First-principles data

formula; space group; system; method; result
trigonal Cu2LaNaP2; P-3m1; -; r2SCAN meta-GGA; volume 19.1 Å3/atom
tetragonal BeSi2Tc2; I4/mmm; -; DFT (PBEsol); "logarithmically averaged phonon energy ħω_log 16.0 meV; intrinsic London penetration depth 63 nm; superconducting coherence length in the clean limit 7 nm; relative width of the superconducting gap distribution on the Fermi surface 65 %; λ × mean-squared phonon energy 674 meV²"
monoclinic RbSeTl; P21/m; -; r2SCAN meta-GGA; optical dielectric constant calculated with r2SCAN 5.23
tetragonal Cs5LaTe8; I-4; -; HSE06 hybrid DFT; calculated energy band gap 1.34 eV
orthorhombic Ag3ITe; Pmm2; -; HSE06 hybrid DFT; calculated energy band gap 1.04 eV
hexagonal BaSi3; P63/mmc; -; r2SCAN+rVV10; "bandwidth of hyperbolic dispersion 0.88 eV; chroma in the L*a*b* color space 5; L* value 77; color coordinate a* -4; CIE b* 4; minimum plasma energy over polarizations 2.82 eV"
orthorhombic FGaO; Pmn21; -; r2SCAN meta-GGA; calculated energy band gap 2.94 eV
ThNCl; P4/nmm; temperature: 300; Boltzmann equation in PET-MAD, on a structure that the potential relaxed and DFT didn't; "average lattice thermal conductivity at 300 K from the Boltzmann transport equation with a machine-learned potential 9.32 W/mK; κ_ph at 300 K along the most thermally conductive direction, from the BTE using a machine learning potential (MLP) 12.97 W/mK; lattice thermal conductivity along the least conductive direction at 300 K (BTE, machine-learned potential) 2.00 W/mK; κ_ph anisotropy ratio (max/min, 300 K, MLFF + BTE) 6.48; Tr(κ_L)/3 of the isotope-pure crystal at 300 K from the phonon Boltzmann equation with an ML interatomic potential 9.41 W/mK; average phonon broadening relative to mode frequency at 300 K from the BTE with a machine-learning force field 1.3 %"